First-principles data

Calculations on the reaction O-SiMe3* + SiH(NMe2)3 → O-SiH(NMe2)2* + SiMe3(NMe2) (inhibitor's displacement; following O-H* + SiMe3(NMe2) → O-SiMe3* + HNMe2; the grafted Si is bonded to one O of the surface) on OH-terminated α-cristobalite SiO$_{2}$(101), 4.9 single SiOH/nm² (1.63 nm² simulation cell) with r2SCAN+rVV10 yield a transition-state interatomic distance of the Si–O bond made in the reaction of 2.40 Å, a transition-state interatomic distance of the Si–N bond made in the reaction of 1.98 Å, a TS bond length of the Si–O bond that is cleaved of 1.95 Å, a TS bond length of the Si–N bond that is cleaved of 1.86 Å and a lower bound on the TS imaginary frequency of 69 cm^-1.
Calculations on the etch step (*Si)3SiF + H2O(g) → (*Si)3Si(OH) + HF(g) (H2O replacing F) on F-terminated Si(111) (one F per surface Si atom) (lateral cell size: 1.15 nm²) with r2SCAN+rVV10 yield a Si-O distance at the transition state (a bond that the reaction forms) of 1.80 Å, a F-H distance at the transition state (a bond that the reaction forms) of 1.27 Å, a scissile O–H bond length in the transition structure of 1.11 Å, a scissile Si–F bond length in the transition structure of 2.10 Å and a TS imaginary frequency (lower bound) of 618 cm^-1.